Compound, Space group, System, observed, Method, Remark, Result
thallium bismuth ditelluride (TlBiTe2), P6_3/mmc, -, -, r²SCAN, -, electronic permittivity 20.83
Ge7Te8, P-3m1, (0001) surface, -, r²SCAN, -, surface energy 0.0 J/m²
BaMg(TeO3)2, Pnma, -, -, a fit to the RPA's screening (on r2SCAN's bands), -, inverse range of the screening 1.30 Å⁻¹
PbTa2O6, Pnma, -, -, r²SCAN, -, volume 13 Å³ per atom
SrLa2B15H2, I4/mmm, -, -, r²SCAN, -, net moment 0.0 μB per atom
Na3TaNb2O6, P-6m2, -, -, r²SCAN, -, shear modulus 105 GPa; Young's modulus 260 GPa
Lu2O3, Ia-3, temperature: 300, thermal conductivity = 12.2 W/(m K) (undoped), r²SCAN, -, lattice thermal conductivity along c at 300 K by the Boltzmann equation in r2SCAN 13.80 W/(m K)
BeSnSb2, I-42d, -, -, HSE06+D3, -, volume 27 Å³ per atom
AgBi5S8, C2/m, -, -, HSE06, -, computed band gap 0.8 eV
TlIr3Sb2Te6, C2/m, -, -, HSE06, -, computed band gap 0.3 eV
Hf2Nb9Tc, Pmm2, spin-orbit: if heavy, -, "Eliashberg theory (on r2SCAN's linear response, with PBEsol's spin-orbit correction)", -, "coherence length without defects 13 nm; spread of the superconducting gap over the Fermi surface in r2SCAN, with any correction for spin-orbit coupling 31 %; product of λ and the phonons' mean square energy in r2SCAN, with any correction for spin-orbit coupling 329 meV²"
YCI, C2/m, -, -, r2SCAN+D4, -, energy of formation -1.1 eV per atom
ilmenite-type CuVO3, R-3, -, -, phonons at Γ and the response to a field (r2SCAN), -, "static permittivity, as AMSET was given it 36.5; polar phonon's effective energy 52 meV"
Sc3Pt8Ga19, P63/mmc, -, -, r²SCAN, -, net moment 0.0 μB per atom
dicesium tin hexaiodide double perovskite(331) surface, -, -, -, r²SCAN, perhaps lowered by a distortion, surface energy 0.1 J/m²
LiPt2Sn3, P6_3/mmc, -, -, r²SCAN, -, net moment 0.0 μB per atom
RbAu2Ga, Pmna, -, -, r²SCAN, -, net moment 0.0 μB per atom
AgSi2As3, Cc, -, -, HSE06+D3, -, energy of formation 0.0 eV per atom
CdSe, Fm-3m, -, CdSe (P63mc): band gap = 1.74 eV (300 K), r2SCANh, -, computed band gap 0.5 eV
ZnIn2Se3, P3m1, -, -, r²SCAN, -, net moment 0.0 μB per atom
Hf2TaRe3, P4_332, -, -, "r2SCAN, intrinsic part, bands filled at 300 K", -, spin Hall conductivity in r2SCAN -606 ħ/e S/cm; spin Hall conductivity in r2SCAN with the spin along its own flow 0 ħ/e S/cm
TiNb3Te3I5, R3m, (11-20) surface, -, r2SCAN+rVV10, -, surface energy 0.5 J/m²
ordered W0.5Mo0.5S2(0001) surface, P-3m1, -, -, r2SCAN+rVV10, -, surface energy 0.2 J/m²
barium lithium fluoride (LiBaF3), Pm-3m, -, -, HSE06, -, net moment 0.0 μB per atom